| Formula | Symmetry | Case | Theory | Remark | log₁₀ c_eq (dissolved Br atoms per host atom, T = 100 °C) | log₁₀ c_eq (dissolved Br atoms per host atom, T = 400 °C) | log₁₀ c_eq (dissolved Br atoms per host atom, T = 800 °C) |
|---|---|---|---|---|---|---|---|
| W | Pm-3n | Br trapped at a vacancy, the lowest of the inequivalent W sites, vacancies in equilibrium, under 1 bar each of HBr and H2, if no compound forms | PBEsol on rescaled r2SCAN geometries | not checked against measurements | -71.2 | -41.5 | -27.7 |
| tetragonal Ru2Al3 | I4/mmm, no. 139 | interstitial bromine, p(Br2) = 1 bar, compound formation neglected | RPBE on rescaled r2SCAN geometries | not checked against measurements; the small cell strains the interstitial, raising its energy | -89.7 | -52.2 | -34.8 |
| cubic WN | Pm-3m, no. 221 | interstitial bromine, Br kicks out one N and occupies its site, HBr and H2 partial pressures of 1 bar each, neglecting compound formation | r²SCAN | not checked against measurements; the lowest interstitial has a host atom off its site, which may take a high barrier to reach; in the undisturbed crystal it would dissolve less, bind to vacancies much more strongly and perhaps move faster; the small cell strains the interstitial, raising its energy | -83.7 | -48.4 | -31.9 |